Calculations on nitrogen at the oxygen position (N_O) in sapphire (Al2O3) (charge 0, spin 1/2, about C2 symmetry, nucleus: O with 4 Al at 1.86 to 1.97 Å, 2.87 Å from the atom with the most spin, mean of 2 alike) with r2SCAN on HSE06 geometries (remark: in a test radical the isotropic part was over 25% off the all-electron value) yield an isotropic ¹⁷O hyperfine coupling a of -3.92 MHz and an axial ¹⁷O hyperfine coupling b (A∥ = a + 2b) of -2.70 MHz.

Calculations on NbRh (P2/m) (r2SCAN structure, axes b < a < c) with DFT-r2SCAN (remark: the lattice has imaginary phonons at 295 K in one or more functionals) yield a mean Fermi velocity of 4.73 ×10⁵ m/s.

Calculations on a Zn atom (bonded to 4 O; 3.81 Å from the defect) at an O vacancy (charge 0; the missing O was bonded to 1 In, 2 Ga and 1 Zn; nearest metals Ga at 1.5 Å, In at 1.9 Å, Zn at 2.0 Å, Ga at 2.4 Å and In at 3.2 Å) in non-crystalline In–Ga–Zn oxide with [In]:[Ga]:[Zn] = 2:1:3 with DFT-r2SCAN (remark: not checked against measurements; a learned potential made the glass; with the core hole its sign may differ) yield an initial-state Zn 1s binding-energy shift (relative to its element's mean in the defect-free film) of -0.20 eV and an initial-state Zn 1s binding-energy shift (relative to the same atom without the defect) of -0.02 eV.

With DD-RSH-CAM, we obtain for W on Ga's site in β-Ga2O3 (C2/m) (on the 4i site with 6 O neighbours at a mean 2.00 Å) a distance from the W atom to its nearest neighbour, O (charge +3) of 1.83 Å, a displacement of the W atom from the lattice site (charge +3) of 0.05 Å, a distance from the W atom to its nearest neighbour, O (charge +2) of 1.90 Å, a displacement of the W atom from the lattice site (charge +2) of 0.01 Å, a distance from the W atom to its nearest neighbour, O (charge +1) of 1.95 Å and a displacement of the W atom from the lattice site (charge +1) of 0.03 Å.

With ωB97X-D3(BJ), we obtain for gaseous AlHMeCl (name: chlorohydrido(methyl)aluminium) a Al-H distance (center to ligand) of 1.575 Å, a Al-C distance of 1.938 Å, a Al-Cl distance of 2.103 Å, a C-Al-Cl angle of 118 degrees, a C-Al-H angle of 125 degrees and a Cl-Al-H angle of 117 degrees.

With LAK on r2SCAN geometries, we obtain for a Ga atom (bonded to 5 O; 3.71 Å from the defect) at interstitial H (charge +1; as a hydroxyl; nearest metals Ga at 2.5 Å, Zn at 2.6 Å, Zn at 2.7 Å, In at 2.7 Å and Zn at 3.1 Å) in amorphous form of InGaZnO4 (remark: such values missed their lab check; a learned potential made the glass) a quadrupole coupling C_Q of ⁷¹Ga of 16.3 MHz.

With LC-ωPBE, we obtain for a dangling-bond center Ga2Al≡As• near the interface between Al2O3 and an As-terminated GaAs(001) substrate (1.0 Å into the GaAs from interface 2, the lower As-terminated (001) face of GaAs against Al2O3, total charge 0, reaction: among the atoms of As• + HF, a step that breaks As-H and Al-F and forms As-H and Al-F) (remark: one path at one site in one model; a more direct path may be much lower; the dangling bond's spin starts on another atom; an end point may not be fully relaxed; more than one step, with one saddle converged; not checked against measurements) an energy of the transition state relative to the neutral passivated site alone and a free H atom of -1.42 eV.

With rev-vdW-DF2//r2SCAN+rVV10, we obtain for initially clean, siloxane-capped alpha-quartz SiO2(0001) after adsorption of 2.8 × 10¹⁴ HCl molecules/cm² (cell area 1.44 nm²) (remark: a rebuilt layer, which a real surface needn't reach) a shift of the vacuum level from the unmodified surface (against the potential deep in the slab) of -0.14 eV.

With ωB97M-V//ωB97X-D3(BJ), we obtain for the gas-phase dissociation SnMe2(OMe)2⁺ → SnMe2(OMe) + OCH3⁺ (rearranged) (remark: not checked against measurements) a dissociation energy at 0 K of 1.90 eV.

Calculations on a Zn atom (bonded to 3 O; to 4 O without the defect; 3.90 Å from the defect) at an O vacancy holding one H (charge -1; as H on metal; the missing O was bonded to 4 Zn; nearest metals Zn at 1.8 Å, Zn at 1.8 Å, Zn at 2.2 Å, Zn at 2.7 Å and Zn at 3.3 Å) in non-crystalline Ga-Zn oxide of metal composition Ga:Zn = 1:5 with HSE06 on r2SCAN geometries (remark: such values missed their lab check; a learned potential made the glass; metals trap two of the electrons, and in HSE06 such forms are almost never as stable as charge +1) yield a quadrupole coupling C_Q of ⁶⁷Zn of 7.9 MHz.

With harmonic transition-state theory on r2SCAN+rVV10//rev-vdW-DF2, we obtain for the reaction CH3NH2* → CH3* + NH2* on Ni-terminated δ-Ni2Si(100) (axes b < a < c) (remark: the same calculation in rev-vdW-DF2 missed its lab check on barriers) a log10 of the forward rate constant in s⁻¹ (200 °C) of -6.6, a log10 of the forward rate constant in s⁻¹ (300 °C) of -3.1, a log10 of the forward rate constant in s⁻¹ (400 °C) of -0.7, a log10 of the backward rate constant in s⁻¹ (300 °C, per site at unit coverages) of -5.8 and a log10 of the reaction probability per collision from the gas (300 °C) of -6.3.

Calculations on the surface reaction CH2OH_ads → CH2_ads + OH_ads over Ir(111) with r2SCAN+rVV10//rev-vdW-DF2 (remark: the same calculation in rev-vdW-DF2 missed its lab check; further bonds break past the saddle) yield an activation barrier from the adsorbed reactant of 0.79 eV.

Calculations on one HF molecule in hydrogenated amorphous silicon, with 10% H (modelled as H12Si108) with transition-state theory on PBE0-D3(BJ) on r2SCAN+rVV10 geometries (remark: not checked against measurements; a learned potential made the glass; for the intact gas, which may also react with the glass; uncertain by an order of magnitude or more; a real film may be far more permeable; in some cells a lower path may be missing, or another electronic state may be lower, or one of the path's saddles is unconfirmed, so the barrier may be too low) yield a log10 of the permeability in mol/(m s Pa) (dilute gas, 25 °C, median over 5 cells) of -57.1, a log10 of the permeability in mol/(m s Pa) (dilute gas, 200 °C, median over 5 cells) of -41.4 and a log10 of the permeability in mol/(m s Pa) (dilute gas, 400 °C, median over 5 cells) of -33.3.

Calculations on the Σ11 (113)[1-10] symmetric tilt grain boundary in rock-salt TaC with DFT-r2SCAN (remark: not checked against measurements) yield a grain boundary energy of 1.977 J/m² and an excess volume per area of 0.10 Å.

Calculations on the gas-phase reaction [BMe2Cl]2 → 2 BMe2Cl with CCSD(T)//PBE0-D3(BJ) (remark: not checked against measurements; the dimer is a loose pair) yield a dissociation enthalpy at 298 K of 12.1 kJ/mol.

Calculations on an In atom (bonded to 5 O; 2.78 Å from the defect) at interstitial H (charge +1; as a hydroxyl; nearest metals In at 2.7 Å, In at 2.7 Å, Ga at 2.8 Å, In at 2.8 Å and In at 2.9 Å) in non-crystalline In-Ga oxide of metal composition In:Ga = 1:1 with HSE06 on r2SCAN geometries (remark: such values missed their lab check, which had only other elements; a learned potential made the glass; includes a lasting rearrangement of the glass) yield a quadrupole coupling C_Q of ¹¹⁵In of 210 MHz.